First-principles data

formula & symmetry & case & functional & remark & result \\
\hline
YAlO3 & Pnma & interstitial H & r2SCAN & - & binding energy of one added H atom -3.48 eV; volume that one added H atom takes up 3.4 Å³; change of the cell's net moment with one H atom added 1 μB \\
VW2C3 & P63/mmc, No. 194 & interstitial H & r2SCAN & - & binding energy of one added H atom -1.14 eV; volume that one added H atom takes up 2.7 Å³; change of the cell's net moment with one H atom added 0.48 μB \\
AcB6 & Pm-3m, No. 221 & interstitial H & r2SCAN & - & binding energy of one added H atom -1.63 eV; volume that one added H atom takes up 3.3 Å³; change of the cell's net moment with one H atom added 0.00 μB \\
GaTaN2 & P63/mmc, No. 194 & interstitial H & r2SCAN & sensitive to the k-mesh, may include the filling of a band & binding energy of one added H atom -1.37 eV \\
Zr3Zn3N & Fd-3m, No. 227 & interstitial H & r2SCAN & - & binding energy of one added H atom 0.68 eV; volume that one added H atom takes up 0.5 Å³; change of the cell's net moment with one H atom added 0.00 μB \\
PmAlO3 & Pnma, No. 62 & interstitial H & BEEF-vdW & 4f moments left out & binding energy of one added H atom -3.68 eV; volume that one added H atom takes up 5.2 Å³; change of the cell's net moment with one H atom added 1 μB \\
LiMn4(PO4)3 & Pnma, No. 62 & interstitial H & r²SCAN+U & - & binding energy of one added H atom -1.77 eV; volume that one added H atom takes up 2.1 Å³; change of the cell's net moment with one H atom added 1 μB \\
Ta3VOs4Ir4Zn4 & P-43m, No. 215 & interstitial H & r2SCAN & - & binding energy of one added H atom -1.05 eV; volume that one added H atom takes up 3.7 Å³; change of the cell's net moment with one H atom added 1.08 μB \\
ScAl7O12 & R3, No. 146 & interstitial H & r2SCAN & - & binding energy of one added H atom -3.54 eV; volume that one added H atom takes up 2.7 Å³; change of the cell's net moment with one H atom added 1 μB \\
B2AsP & Cmmm, No. 65 & interstitial H & r²SCAN+rVV10 & - & binding energy of one added H atom -1.58 eV; volume that one added H atom takes up 6.2 Å³; change of the cell's net moment with one H atom added 1 μB \\
Zr32N43 & C2/m & interstitial H & r2SCAN & - & binding energy of one added H atom 2.04 eV; volume that one added H atom takes up 1.9 Å³; change of the cell's net moment with one H atom added 0.00 μB \\
PtCu2Be8Zn & P-4m2, No. 115 & interstitial H & r2SCAN & - & binding energy of one added H atom -1.23 eV; volume that one added H atom takes up 4.4 Å³; change of the cell's net moment with one H atom added 0.00 μB \\